First-principles data

With the RPA on the spins' coupling (on r2SCAN+U's orbitals), we obtain for Fe₂O(SO₄)₂·8H₂O (#2) a RPA ferromagnetic stabilization energy of -196 meV per magnetic atom and a superexchange interaction via one bridging anion in the random-phase approximation of -195.5 meV.
With the RPA on the spins' coupling (on r2SCAN+U's orbitals), we obtain for Tm2CuO4 (I4/mmm) a RPA ferromagnetic stabilization energy of -252 meV per magnetic atom and a superexchange interaction via one bridging anion in the random-phase approximation of -63.1 meV.
Calculations on Fe₂OCl₄ (#12) with the RPA on the spins' coupling (on r2SCAN+U's orbitals) yield a RPA ferromagnetic stabilization energy of -232 meV per magnetic atom and a superexchange interaction via one bridging anion in the random-phase approximation of -232.1 meV.
With the RPA on the spins' coupling (on r2SCAN+U's orbitals), we obtain for lammerite (Cu₃(AsO₄)₂) (#14) a RPA ferromagnetic stabilization energy of -7 meV per magnetic atom.
Calculations on FeCN₃H₆S₂ (#15) with the RPA on the spins' coupling (on r2SCAN+U's orbitals) yield a RPA ferromagnetic stabilization energy of -559 meV per magnetic atom.
With the RPA on the spins' coupling (on r2SCAN+U's orbitals), we obtain for Ni2Fe2O3(TeO3)2 (P321) a RPA ferromagnetic stabilization energy of -123 meV per magnetic atom.
With the RPA on the spins' coupling (on r2SCAN+U's orbitals), we obtain for VOF (P1) a RPA ferromagnetic stabilization energy of -49 meV per magnetic atom.
With the RPA on the spins' coupling (on r2SCAN+U's orbitals), we obtain for Mo₂O₃ (#60) a RPA ferromagnetic stabilization energy of -233 meV per magnetic atom.
With the RPA on the spins' coupling (on r2SCAN+U's orbitals), we obtain for AlVMoO₄ (#74) a RPA ferromagnetic stabilization energy of -445 meV per magnetic atom.
Calculations on KFeO2 (Cc) with the RPA on the spins' coupling (on r2SCAN+U's orbitals) yield a RPA ferromagnetic stabilization energy of -318 meV per magnetic atom.
With the RPA on the spins' coupling (on r2SCAN+U's orbitals), we obtain for CuCrF8 (Cmcm) a RPA ferromagnetic stabilization energy of -25 meV per magnetic atom and an energy gain of the best antiparallel spin arrangement over parallel alignment in the random phase approximation of 25 meV per magnetic atom.
Calculations on MgRu₂O₆ (#136) (u: 5.0) with the RPA on the spins' coupling (on r2SCAN+U's orbitals) yield a RPA ferromagnetic stabilization energy of -329 meV per magnetic atom.
Calculations on γ-MnSe with the RPA on the spins' coupling (on r2SCAN+U's orbitals) yield a RPA ferromagnetic stabilization energy of -57 meV per magnetic atom and a superexchange interaction via one bridging anion in the random-phase approximation of -7.2 meV.
Calculations on CuTi₂O₅ (#15) with the RPA on the spins' coupling (on r2SCAN+U's orbitals) yield a RPA ferromagnetic stabilization energy of -10 meV per magnetic atom and a superexchange interaction via one bridging anion in the random-phase approximation of -4.9 meV.
Calculations on Fe₇Si₃O₁₀(OH)₈ (#1) with the RPA on the spins' coupling (on r2SCAN+U's orbitals) yield a RPA ferromagnetic stabilization energy of -25 meV per magnetic atom.
Calculations on CaCrSi₂O₆ (#15) with the RPA on the spins' coupling (on r2SCAN+U's orbitals) yield a RPA ferromagnetic stabilization energy of -21 meV per magnetic atom.
Calculations on CsLiMn₂P₂ (#129) with the RPA on the spins' coupling (on r2SCAN+U's orbitals) yield a RPA ferromagnetic stabilization energy of -403 meV per magnetic atom.
Calculations on NaBiTc₂O₆ (#31) with the RPA on the spins' coupling (on r2SCAN+U's orbitals) yield a RPA ferromagnetic stabilization energy of -222 meV per magnetic atom and a superexchange interaction via one bridging anion in the random-phase approximation of -37.0 meV.
With the RPA on the spins' coupling (on r2SCAN+U's orbitals), we obtain for FeO(OH)·H₂O (#14) a RPA ferromagnetic stabilization energy of -158 meV per magnetic atom.
With the RPA on the spins' coupling (on r2SCAN+U's orbitals), we obtain for VSiO3 (C2/c) a RPA ferromagnetic stabilization energy of -141 meV per magnetic atom.
With the RPA on the spins' coupling (on r2SCAN+U's orbitals), we obtain for Ni₂Mo₃Cl₁₄ (#12) a RPA ferromagnetic stabilization energy of -38 meV per magnetic atom.
Calculations on BaSrTc2O6 (I4/mmm) with the RPA on the spins' coupling (on r2SCAN+U's orbitals) yield a RPA ferromagnetic stabilization energy of -413 meV per magnetic atom and a superexchange interaction via one bridging anion in the random-phase approximation of -68.8 meV.
Calculations on SrMnO₃ (#194) with the RPA on the spins' coupling (on r2SCAN+U's orbitals) yield a RPA ferromagnetic stabilization energy of -121 meV per magnetic atom.